Calculated properties

Task: estimate the revTPSS result for Pd3Si4 (C2/m).
Answer: DOS within ~0.4 eV of EF 0.330 states/eV per atom

Task: estimate the PBEsol result for substitutional molybdenum on the scandium site (site 2 of 2) in Sc6PTe3Se2 (C2/m) (1 out of 18).
Answer: DOS within ~0.4 eV of EF 0.501 states/eV per atom

Task: estimate the HSE06 result for substitutional lithium on the ruthenium site in CsCl-type ruthenium monosilicide (Pm-3m) (1 out of 16).
Answer: DOS within ~0.4 eV of EF 0.157 states/eV per atom

Task: estimate the mBEEF result for substitutional antimony on the niobium site in 1T-niobium disulfide (P-3m1) (1 out of 9).
Answer: DOS within ~0.4 eV of EF 0.436 states/eV per atom

Task: estimate the r2SCAN result for TaMo2C2 (P4/mbm).
Answer: DOS within ~0.4 eV of EF 0.553 states/eV per atom

Task: estimate the optB88-vdW result for neutral antisite iron on the niobium sublattice in barium iron niobate (P4/mmm) (40-atom supercell) (remark: not the ground state).
Answer: DOS within ~0.4 eV of EF 0.236 states/eV per atom, spin polarization around the Fermi energy -26.26 %, total magnetization of the cell 20.89 μB and maximum spin magnetic moment on a single atom 3.744 μB

Q: What does PBEsol give for a neutral vacancy on the vanadium sublattice in V2NiAu (P4/mmm) (32-atom supercell)?
A: The DOS within ~0.4 eV of EF is 1.033 states/eV per atom.

Q: What does HSE12 give for a neutral vacancy on the aluminum sublattice (next to 4 Al and 8 Mn) in Mn2AgAl3 (P4/mmm) (24-atom supercell)?
A: The DOS within ~0.4 eV of EF is 0.255 states/eV per atom, the spin polarization around the Fermi energy is -10.08 %, the total magnetization of the cell is 27.84 μB and the maximum spin magnetic moment on a single atom is 3.781 μB.

Task: estimate the PBEsol result for a neutral vacancy on the barium sublattice in BaPt2P (I41/amd) (32-atom supercell).
Answer: DOS within ~0.4 eV of EF 0.441 states/eV per atom

Q: What does BEEF-vdW give for Ba9Ga4 (I4/m)?
A: The DOS within ~0.4 eV of EF is 1.164 states/eV per atom.

Task: estimate the LDA result for a neutral zirconium interstitial in Zr2InGa2 (P4/mbm) (30-atom supercell).
Answer: DOS within ~0.4 eV of EF 0.536 states/eV per atom

Q: What does PBEsol give for a neutral vacancy on the platinum sublattice (next to 4 Mo and 8 W) in W3Mo3Pt2 (P-4m2) (32-atom supercell)?
A: The DOS within ~0.4 eV of EF is 0.858 states/eV per atom.

Task: estimate the HSE06 result for In5Ga2Sn4 (C2/m).
Answer: DOS within ~0.4 eV of EF 0.406 states/eV per atom

Task: estimate the r2SCAN result for Co substituting for Au (site 2 of 4) in Au9AgIn2 (P4/mmm) (1 in 18).
Answer: DOS within ~0.4 eV of EF 0.310 states/eV per atom, spin polarization around the Fermi energy -5.67 %, total magnetization of the cell 1.938 μB and maximum spin magnetic moment on a single atom 1.960 μB

Q: What does HSE06 give for a neutral vacancy on the strontium sublattice (12-fold site) in Sr3La3Si4 (C2) (30-atom supercell)?
A: The DOS within ~0.4 eV of EF is 0.558 states/eV per atom.

Task: estimate the r2SCAN result for substitutional lead on the nickel site in A15 V3Ni (1 out of 8).
Answer: DOS within ~0.4 eV of EF 1.265 states/eV per atom